r²SCAN predicts that PN2H [P212121] (remark: without LO-TO splitting) has a highest-frequency Γ mode without LO–TO splitting of 3417 cm^-1.
r2SCAN+rVV10 gives Hf2LaS6Tl [Pmc21, No. 26] (remark: without LO-TO splitting) a highest-frequency Γ mode without LO–TO splitting of 427 cm^-1.